| formula | system | functional | remark | result |
|---|---|---|---|---|
| reaction NH* + O* → OH* + N* on Si-terminated CoSi2(111) precovered with 16.1 Si per nm² | surface cell area 1.12 nm² | optB88-vdW//rev-vdW-DF2 | the same calculation in rev-vdW-DF2 missed its lab check on clean surfaces' barriers; the surface itself rearranges | reverse reaction barrier with respect to separately adsorbed products 0.90 eV |
| elementary step MoCl$_4$* + H* → MoCl$_3$* + HCl* on Mo(321) | - | harmonic transition-state theory on rev-vdW-DF2 | this method missed its lab check on barriers; probably too high; only an estimate, as no saddle converged; a reactant or product has no intact minimum | common logarithm of the rate constant of the forward reaction in s⁻¹ per site, at 200 °C and unit coverages -15.9; common logarithm of the rate constant of the forward reaction in s⁻¹ per site, at 300 °C and unit coverages -10.5; common logarithm of the rate constant of the forward reaction in s⁻¹ per site, at 400 °C and unit coverages -6.8 |